First-principles data

c-indium sesquioxide, Zr-N pair (Zr(In)–N(O)), charge 0, on the In site with 6 O at 2.13 to 2.23 Å, atom: N with 1 Zr at 2.07 Å and 3 In at 2.13 to 2.21 Å, part of the defect by r2SCAN -> N Bader charge q (ground state) -1.58 e
the gas-phase dissociation IrCl(CO)3 → Ir(CO)3 + Cl by ωB97M-V//ωB97X-D3(BJ) (remark: not checked against measurements) -> D_0 4.04 eV
Ga-substituted m-phase ZrO2 (P21/c) with a Ga cation fraction of 6.25% and a compensating O-vacancy fraction of 1.56%, polar-phase (111) in-plane lattice, ε_∥ = +2%, this phase in its lowest-energy epitaxial orientation, single quasirandom Zr30Ga2O63 supercell by r2SCAN+rVV10 (remark: not checked against measurements) -> minimum pseudocubic lattice parameter 4.973 Å, pseudocubic lattice parameter b_pc, with a_pc ≤ b_pc ≤ c_pc 5.137 Å, maximum pseudocubic lattice parameter 5.305 Å
Si (Fd-3m), Bi on Si's site at the 90° Shockley partial, Burgers vector 1/6⟨112⟩, line along ⟨110⟩, glide plane (111), core structure: glide set, with the double-period reconstruction, one defect per 15.4 Å of line by HSE06 on r2SCAN geometries (remark: not checked against measurements) -> lowest-formation-energy charge state in the dislocation core, E_F at midgap 1 e, ground-state charge of the defect in bulk material away from the dislocation, E_F at the middle of the band gap 1 e
an extra K atom in amorphous Nb2O5, charge +1, Fermi level at mid-gap, mean over cells' lowest sites by r2SCAN (remark: not checked against measurements; a learned potential made the glass) -> E_sol (ref. bulk K) -3.80 eV, solution energy relative to an isolated K atom -4.65 eV
cyclo[C(CH3)N(CH3)SiHN(CH3)](ads) on Ir(111) by RPBE//rev-vdW-DF2 (remark: the same calculation in rev-vdW-DF2 missed its lab check) -> formation energy relative to CH4(g), NH3(g), SiH4(g) and H2(g) 3.77 eV
SiH4 adsorbate on a NiSi(111) slab with Ni/Si termination and 1.3 preadsorbed C5H5 per nm², lateral cell area: 1.54 nm² by rev-vdW-DF2 (remark: this method missed its lab check on clean surfaces; an adsorbed state may be short-lived; the clean surface's cell may differ in width) -> weakening of adsorption relative to the clean surface (positive if weaker) 0.01 eV
gas-phase reaction BCl2(NHtBu) → BCl2(NH2) + Me2C=CH2 by PBE0-D3(BJ) (remark: not checked against measurements) -> enthalpy of activation at 298 K (one step) 288.3 kJ mol⁻¹, ΔS^‡ for one step at 298 K, 1 bar 26 J/(mol K)
SiF2 on the Co/Si-terminated (110) surface of CoSi2 by optB88-vdW//rev-vdW-DF2 (remark: the same calculation in rev-vdW-DF2 missed its lab check) -> adsorption energy ΔE_ads (exothermic negative) -1.90 eV, formation energy taking HF(g), SiH4(g) and H2(g) as reference states -3.09 eV
amorphous In-Ga mixed oxide with a molar In-to-Ga ratio of 3:1, O atom (bonded to 3 In and 1 Ga; 3.62 Å from the defect) at interstitial H (charge -1; as H on metal; nearest metals In at 1.9 Å, In at 2.0 Å, In at 3.2 Å, In at 3.4 Å and In at 3.5 Å) by r2SCAN (remark: not checked against measurements; a learned potential made the glass; usually not the lowest form at this charge; without the cell's charged background, about 0.2 eV higher per unit of positive charge; with the core hole its sign may differ) -> initial-state contribution to the O 1s binding energy shift from the average over O atoms in the defect-free film 0.14 eV, change in the atom's initial-state O 1s binding energy on introducing the defect -0.04 eV
amorphous InGaZnO4 (cooled at 3 K/ps), In atom (bonded to 6 O at 2.12 to 2.49 Å), defect-free, quenched sample 1 by LAK on r2SCAN geometries (remark: such values missed their lab check, which had only other elements; a learned potential made the glass) -> C_Q(¹¹⁵In) -191 MHz
wurtzite GaN (P63mc), N on Ga's site, charge -1, spin 1/2, about Cs symmetry, nucleus: N with 3 Ga at 1.85 to 1.86 Å, 2.65 Å from the atom with the most spin by HSE06 -> integrated p spin density inside the atomic PAW sphere 0.036 electrons
CN-covered Ni(111), lateral cell area: 0.85 nm² by r2SCAN+rVV10//rev-vdW-DF2 (remark: not checked against measurements; its magnetic state may differ from rev-vdW-DF2's) -> adsorbate formation energy, averaged over all adsorbates at 11.8/nm², with respect to CH4(g), NH3(g) and H2(g) 3.31 eV
alpha-Al2O3 (R-3c), Hf on Al's site, net spin 0 μB at charge -1 and 1 μB at charge -2 by HISS (remark: this method missed its lab check) -> trap level E_t − E_v (−/2−) 8.74 eV, trap depth E_c − E_t (−/2−) 0.70 eV
amorphous oxide with a metal composition of In:Ga:Zn = 4:2:3, O atom (bonded to 1 Ga and 2 Zn at 1.82 to 1.98 Å), quenched structure 5, no defects by LAK on r2SCAN geometries (remark: such values missed their lab check; a learned potential made the glass) -> ¹⁷O quadrupole coupling constant (C_Q) 5.78 MHz
polar orthorhombic ZrO2 (space group 29) with cation-site Y at 6.25% and compensating O vacancies on 1.56% of the O sublattice, (001) growth plane, 0% biaxial strain, disorder represented by a single quasi-random Zr30Y2O63 supercell by LDA (remark: not checked against measurements) -> mean static k value at fixed strain 25.0, out-of-plane static dielectric constant at fixed strain 27.6, average high-frequency dielectric constant ε_∞ 5.40, ε_a at fixed strain (static, long axis) 21.0, b-axis static k value at fixed strain 26.3, static dielectric constant along the polar c axis at fixed strain 27.6
Mo(NtBu)2(NMe2)2 adsorbed on hydroxylated anatase TiO2(001), with 4.7 terminal OH per nm², non-dissociative adsorption, θ = 0.39 nm⁻² by ωB97M-V//r2SCAN+rVV10 (remark: not checked against measurements; the real surface's reconstruction is left out) -> adsorbate binding energy E_b (more negative = stronger binding) -2.24 eV
cleavage of the Si–Si bond in the Si cluster model Si(OH)3-SiH2OH by HF in water, associative pathway, 3 additional explicit waters, etchant concentration 1 mol/L by r2SCAN-D4/SMD//B3LYP-D4 (remark: this method missed its lab check) -> G_rel of the reactant complex (RC) at 25 °C, with the infinitely separated reactants set to zero 7.8 kJ mol⁻¹, Gibbs free energy of the first transition state (Si-F bond formation and H transfer) relative to the separated reactants at 25 °C 45.3 kJ mol⁻¹, G_rel of the 1st intermediate (adduct, T = 25 °C, referenced to separated reactants) 23.4 kJ mol⁻¹, G(TS2) − G(separated reactants) for the Si–Si bond-breaking step at 25 °C 75.8 kJ mol⁻¹, ΔG of the second intermediate vs. separated reactants (bond broken, new group bound to the center, 25 °C) 43.6 kJ mol⁻¹, free energy at 25 °C of the third activated complex (2 hydrogen transfers) with the separated reactants taken as zero 43.3 kJ mol⁻¹
polar orthorhombic Hf0.5Zr0.5O2 (space group 29) with cation-site Sb at 12.5% and compensating O vacancies on 3.12% of the O sublattice, relaxed lattice parameters and positions (zero stress), one Hf14Zr14Sb4O62 SQS, no configurational averaging by r2SCAN+rVV10 -> effective coordination number of Sb 4.7, average bond length l_av of Sb 2.142 Å, effective coordination number of Hf 6.5, average bond length l_av of Hf 2.123 Å, effective coordination number of Zr 6.4, average bond length l_av of Zr 2.134 Å
gaseous RhH(CO)2⁺, doublet, cation of: dicarbonylhydridorhodium by ωB97X-D3(BJ) -> Rh–H distance 1.504 Å, Rh–C distance (center to ligand) 2.004 Å, θ(C–Rh–C) 170 deg, C–Rh–H valence angle 85 deg
the second transition state in the aqueous cleavage of the Si-C bond of Si(OH)F2-CH3 (a cluster model of a low-k organosilicate) by OH⁻, 3 further explicit waters, etchant at 1 mol/L, associative path; at this point: Si-C breaks and 2 H transfers by B3LYP-D4/C-PCM -> Si–C_LG distance (LG: leaving group) 2.579 Å, unsigned wavenumber of the imaginary mode 902 cm^-1
Au_6 cluster on 1L-WS2, most favorable adsorption geometry found, cluster unreacted with the surface by rev-vdW-DF2 (remark: the same calculation in r2SCAN+rVV10 missed its lab check) -> E_b = [n E_adatom/slab − E_cluster/slab − (n − 1) E_slab]/n 1.42 eV, ΔE for detaching one adatom to infinite separation on the surface 2.26 eV, excess energy per atom relative to the bulk metal 1.12 eV, E_b/n relative to isolated gas-phase atoms (positive = bound) 2.25 eV, fragmentation energy into adsorbed clusters of 4 and 2 atoms 1.51 eV, fragmentation energy into adsorbed clusters of 3 and 3 atoms 2.54 eV
clean Cu(111), C atom (bonded to H and 2 C; one of 5 alike) of intact adsorbed PhSH, adsorbed at an areal density of 1.14/nm² by RPBE ΔSCF on r2SCAN+rVV10 geometries (remark: its lab check passed, but had no case like this) -> C 1s binding energy (referenced to the Fermi level, calibrated to one measured line) 284.50 eV
gaseous 1,3,5-C6H3F3, name: 1,3,5-trifluorobenzene by CCSD(T)//ωB97X-D3(BJ) (remark: not checked against measurements; the ion is at best metastable) -> first VDE of the corresponding monoanion 0.41 eV